compound & case & method & remark & result \\
\hline
reaction Ru(C6H6)(chd)* → Ru(cyclo[CH2CHCHCHCHCH])(C6H6)* + H* on Ru(10-15) precovered with 5.9 NH per nm² & 1.69 nm² cell, chd: 1,3-cyclohexadiene & rev-vdW-DF2 & this method missed its lab check on clean surfaces' barriers; the layer rearranges into a higher form than its reference, and a lower one may exist; the barrier may be far too high, as the path may not begin at the reactant's lowest pose; the search may have missed a lower arrangement of the layer; DFT didn't follow the whole path & ETS − EIS, with the adsorbed reactant as initial state 0.94 eV \\
reaction [V(H2O)6]³⁺ + H3SiO4⁻ ⇌ [V(H3SiO4)(H2O)5]²⁺ + H2O in aqueous solution & ligand, in any protonation state: silicate & LC-ωPBE-D3(BJ)/SMD//B3LYP-D4 with no outer waters & the same calculation in ωB97M-V/SMD missed its lab check; the method's mean absolute error on like measurements is 10.4 log units & common logarithm of the equilibrium binding constant at 25 °C 21.4 \\
amorphous Ga-Zn-O with Ga:Zn = 1:5 & Zn atom (with a share of the trapped electrons; neighbours O at 1.94, 2.10 and 2.13 Å; nearest metal Zn at 2.38 Å; 1.65 Å from the defect) at an O vacancy (charge 0; the missing O was bonded to 4 Zn; nearest metals Zn at 1.6 Å, Zn at 1.7 Å, Zn at 1.9 Å, Zn at 2.4 Å and Zn at 3.1 Å) & DFT (r2SCAN) & such values missed their lab check; a learned potential made the glass & ⁶⁷Zn quadrupole coupling C_Q (eQV_zz/h) -24.3 MHz; η (EFG) 0.71 \\
inward diffusion of H at the Si-terminated TaSi2(10-12) surface & the most weakly bound atom of an adsorbed layer of 9.8 H atoms/nm² (10 per cell), with the others left on the surface, from its most stable site on the surface to that up to 2.15 Å deep & BEEF-vdW on rescaled rev-vdW-DF2 geometries & not checked against measurements; metastable, as a structure with another adatom moved lies lower & overall activation barrier Ea (not ZPE-corrected) 1.22 eV \\